Simulation summary

Q: What does r²SCAN+rVV10 give for Al1 Cl6 Cs1 Mg1 (space group F-43m, no. 216)?
A: The formation energy is -1.99 eV/atom.

Q: What does DFT (PBE) give for Ce1 Li4 Tl3 (space group Im-3m, no. 229)?
A: The net magnetic moment is 0.00 μB/atom.

Task: estimate the r2SCAN meta-GGA result for Nb1 Rh1 (space group Pmma, no. 51).
Answer: largest atomic moment 0.06 μB, magnetisation 0.03 T, size of the spin polarisation at Fermi level 1 % and lead of parallel spins over the best other order 0.0 meV per magnetic atom

Task: estimate the HSE06 hybrid DFT result for Li1 O3 P1 (space group C2/c, no. 15).
Answer: formation energy -2.38 eV/atom
Measurements on Li1 O3 P1 (monoclinic, P2/c) find a formation enthalpy of -1254.8 kJ/mol (298 K).

Q: What does r²SCAN+U give for Cu3CoO6 (space group R-3)?
A: The net magnetic moment is 0.20 μB/atom.

Q: What does r²SCAN+U give for K8 Mo3 Ni2 O16 (space group P1, no. 1) (remark: the magnetic order is undecided)?
A: The largest atomic moment is 0.82 μB, the magnetisation is 0.04 T and the lead of parallel spins over the best other order is 0.0 meV per magnetic atom.

Q: What does r²SCAN+rVV10 give for Cs1 S2 Sm1 (space group R-3m, no. 166)?
A: The bulk modulus is 46 GPa.

Q: What does HSE06 hybrid DFT give for Cu1 F6 Rh1 (space group R-3, no. 148)?
A: The volume is 11.7 Å³/atom.